DFT results

* SnSi6C2Ge5 in R3m, at 4.5 GPa: DFT (PBEsol) density of states within about 0.4 eV of the Fermi energy 0.097 states/eV per atom